Computed values

Pa in Fm-3m, Ta substituting for Pa, 1 in 27 by PBEsol => energy of substitution 0.95 eV
ordered Ge0.25Si0.75 in R3m, aluminum substitutional on germanium, substituted fraction x = 1/7 by PBEsol (remark: doubtful: it includes the strain energy of another functional's geometry) => energy of substitution 0.93 eV
MgZn2O3 in Pmm2, sulfur substitutional on oxygen (site 4 of 4), substituted fraction x = 1/24 by revPBE+D3(BJ) (remark: doubtful: it includes the strain energy of another functional's geometry) => energy of substitution 2.25 eV
fluorite-type CoSi2 in Fm-3m, Ga substituting for Si, 1 in 16 by PET-MAD-S 1.6 (machine-learned potential) => energy of substitution 0.74 eV
Al2NP in R-3m, silicon substitutional on nitrogen, substituted fraction x = 1/7 by revPBE (remark: doubtful: it includes the strain energy of another functional's geometry) => energy of substitution 1.50 eV
ThRu2Ge2 in I4/mmm, Si substituting for Ge, 1 in 10 by PBEsol => energy of substitution -0.66 eV
SnGe2SeTe2 in P3m1, antimony substitutional on selenium, substituted fraction x = 1/4 by r²SCAN+rVV10 (remark: doubtful: it includes the strain energy of another functional's geometry) => energy of substitution 1.11 eV
ordered W0.5Mo0.5S2 in P-6m2, niobium substitutional on tungsten, substituted fraction x = 1/4 by PET-MAD-S 1.6+D3(BJ) (machine-learned potential) => energy of substitution -0.96 eV
Ba4Bi3 in I-43d, lead substitutional on bismuth, substituted fraction x = 1/12 by PET-OMat-S (machine-learned potential) => energy of substitution 1.04 eV
Al2Cu in P-3m1, Co substituting for Cu, 1 in 9 by LDA (remark: doubtful: it includes the strain energy of another functional's geometry) => energy of substitution -0.41 eV
AlBP2 in C2/m, sulfur substitutional on phosphorus (next to 1 Al, 2 B and 1 P), substituted fraction x = 1/24 by r²SCAN+rVV10 => energy of substitution 0.89 eV
CdInAlO4 in Imma, Ga substituting for Cd, 1 in 4 by SevenNet-0 (machine-learned potential) => energy of substitution -0.64 eV
GeSi2C2Sn in Cm, antimony substitutional on silicon, substituted fraction x = 1/10 by AM05 (remark: doubtful: it includes the strain energy of another functional's geometry) => energy of substitution 2.45 eV
ZrGe3Si2N8 in R-3m, selenium substitutional on nitrogen (next to 1 Si), substituted fraction x = 1/16 by rev-vdW-DF2 (remark: doubtful: it includes the strain energy of another functional's geometry) => energy of substitution 3.72 eV
LiBaP in P31m, selenium substitutional on phosphorus (next to 3 Ba and 6 Li), substituted fraction x = 1/9 by PBEsol => energy of substitution -0.56 eV
Ba2ScTaO6 in Amm2, N substituting for O (next to 2 Ta), 1 in 18 by SevenNet-0 (machine-learned potential) => energy of substitution 4.49 eV
HfZrS3Se in P3m1, antimony substitutional on selenium (next to 3 Hf), substituted fraction x = 1/6 by PBE+D3(BJ) => energy of substitution 2.60 eV
ordered Sn0.5Ge0.5O2 in Cmmm, antimony substitutional on germanium, substituted fraction x = 1/4 by PBEsol+D3(BJ)-ATM => energy of substitution 1.48 eV
ordered Mg0.625Hg0.375 in P63/mcm, gallium substitutional on mercury, substituted fraction x = 1/12 by PBE (remark: doubtful) => energy of substitution 0.15 eV
ordered PtS0.6Se1.4 in P3m1, bismuth substitutional on selenium (site 6 of 7), substituted fraction x = 1/21 by PET-OMAD-S (machine-learned potential) (remark: doubtful: it includes the strain energy of another functional's geometry) => energy of substitution 0.45 eV
TaNbN2 in P-6, H substituting for N, 1 in 18 by PET-OMat-S (machine-learned potential) => energy of substitution 2.57 eV
Al4TeSe2S in P3m1, iodine substitutional on selenium (site 2 of 2), substituted fraction x = 1/8 by PBE+D3(BJ) => energy of substitution 1.09 eV
SnSi2C3 in Imm2, boron substitutional on carbon (4-fold site), substituted fraction x = 1/15 by PBE => energy of substitution 1.22 eV
Ti2Ru2IrRhAl2 in I4mm, nickel substitutional on iridium, substituted fraction x = 1/4 by BLYP (remark: doubtful: it includes the strain energy of another functional's geometry) => energy of substitution 1.19 eV
Ag3ClBr2 in P-3m1, zinc substitutional on silver (next to 3 Br and 3 Cl), substituted fraction x = 1/12 by PET-OMat-S+D3(BJ) (machine-learned potential) => energy of substitution 0.07 eV
InAlO3 in R3c, silicon substitutional on aluminum, substituted fraction x = 1/8 by PBE+D3(BJ) (remark: doubtful: it includes the strain energy of another functional's geometry) => energy of substitution 2.43 eV
Ba2HfTaO6 in P4/mmm, phosphorus substitutional on oxygen (next to 1 Hf and 1 Ta), substituted fraction x = 1/18 by LDA (remark: doubtful: it includes the strain energy of another functional's geometry) => energy of substitution 6.84 eV
Cr3Ge2 in P-6m2, silicon substitutional on germanium (3-fold site), substituted fraction x = 1/12 by rVV10 (remark: doubtful: it includes the strain energy of another functional's geometry) => energy of substitution -0.45 eV
CdZnSeTe in R3m, antimony substitutional on zinc, substituted fraction x = 1/7 by PBEsol (remark: doubtful) => energy of substitution 2.56 eV
Sr2ZrTiO6 in I4/m, calcium substitutional on strontium, substituted fraction x = 1/6 by MACE-MPA-0 (machine-learned potential) => energy of substitution 0.24 eV
WSSe in P3m1, As substituting for S (site 3 of 4), 1 in 12 by PET-OMat-S+D3(BJ) (machine-learned potential) => energy of substitution 1.70 eV
CaZnF4 in Cmmm, Ag substituting for Ca, 1 in 4 by PET-OMat-S (machine-learned potential) => energy of substitution 8.47 eV